Computed values

methylated a-SiO2 (SiOCH model) with 2.8 Si-CH3 and 1.4 OH per nm², TaCl5 adsorbed, in-plane cell area 1.45 nm²; ωB97M-V//r²SCAN+rVV10 (remark: not checked against measurements; one patch of a glass that a learned potential made; the slab may have a lower form); molecular adsorption energy (negative if bound) -1.06 eV
bare Ru(0001), tetrakis(dimethylamido)titanium adsorbed on a full inhibitor layer of acetic acid (bound by AcOH → C2H3O2* + ½ H2; 7.6 per nm²), 1.57 nm² cell; optB88-vdW//r²SCAN+rVV10 (remark: not checked against measurements); molecular adsorption energy (negative if bound) -0.75 eV